DFT results

With DFT-r2SCAN, we obtain for F6 Pb1 Sr2 (Immm) a shortest Sr–F distance of 2.51 Å and a shortest Pb–F distance of 2.55 Å.
With r2SCAN+U, we obtain for Ti4V(PO4)6 (R-3) a shortest P–O distance of 1.51 Å, a shortest Ti–O distance of 1.87 Å and a shortest V–O distance of 2.19 Å.
With DFT-r2SCAN, we obtain for RaZr2F10 (C2/c) a shortest Zr–F distance of 1.97 Å and a shortest Ra–F distance of 2.77 Å.
Calculations on NaTl2F3 (Immm) with r2SCAN+rVV10 yield a shortest Na–F distance of 2.26 Å and a shortest Tl–F distance of 2.56 Å.
Calculations on Cs2MgZnCl6 (R-3m) with r2SCAN+rVV10 yield a shortest Zn–Cl distance of 2.46 Å, a shortest Mg–Cl distance of 2.48 Å and a shortest Cs–Cl distance of 3.56 Å.
Calculations on Pd1 Sn1 Y2 (Amm2) with DFT-r2SCAN yield a shortest Pd–Sn distance of 2.89 Å and a shortest Y–Pd distance of 3.04 Å.
With DFT-r2SCAN, we obtain for Cr3 Pd12 Zn1 (P4/mmm) a shortest Cr–Pd distance of 2.74 Å, a first-neighbor distance r(Pd–Pd) of 2.74 Å and a shortest Pd–Zn distance of 2.74 Å.
With DFT-r2SCAN, we obtain for Ce1 O6 Pb1 Te1 (P-31c) a shortest Te–O distance of 1.94 Å, a shortest Ce–O distance of 2.27 Å and a shortest Pb–O distance of 2.58 Å.
Calculations on Cr1 Cs2 H5 (P4/mmm) with DFT-r2SCAN yield a shortest Cr–H distance of 1.74 Å and a shortest Cs–H distance of 3.08 Å.
Calculations on Na2 Se2 Zn1 (Ibam) with DFT-r2SCAN yield a shortest Zn–Se distance of 2.48 Å and a shortest Na–Se distance of 2.91 Å.
With DFT-r2SCAN, we obtain for Ag1 Cl1 In2 S3 (R-3m) a shortest Ag–S distance of 2.48 Å, a shortest In–S distance of 2.58 Å and a shortest In–Cl distance of 2.78 Å.
With DFT-r2SCAN, we obtain for SrPmAl3O7 (Cmm2) a shortest Al–O distance of 1.72 Å, a shortest Pm–O distance of 2.33 Å and a shortest Sr–O distance of 2.54 Å.